Calculated properties

1. amorphous HfO<sub>2</sub> with 6.7 OH/nm², reaction [C2H5O]* + HfCp(NMe2)3 → NMe2* + [C2H5O]Hf(C5H5)(NMe2)2 (HfCp(NMe2)3 = (cyclopentadienyl)tris(dimethylamido)hafnium) at a full inhibitor layer of ethanol (bound by EtOH + OH* → C2H5O* + H2O; 5.9 per nm²), less one molecule per cell,, 1.19 nm² periodic slab, gas held at 10 Pa: transition-state theory on optB88-vdW//r2SCAN+rVV10 (remark: not checked against measurements; a higher saddle may lie on the way; from a constrained structure, not a true saddle; in the adsorbed product the ligand only bridges to the surface; one patch of a glass that a learned potential made; other bonds change too; the constraint may raise the top; the separated products may be too high; with estimated vibrations) log10 of the net rate per site in s⁻¹, ignoring competing reactions (150 °C) -31.0, log10 of the net rate per site in s⁻¹, ignoring competing reactions (250 °C) -26.4, log10 of the net rate per site in s⁻¹, ignoring competing reactions (350 °C) -23.3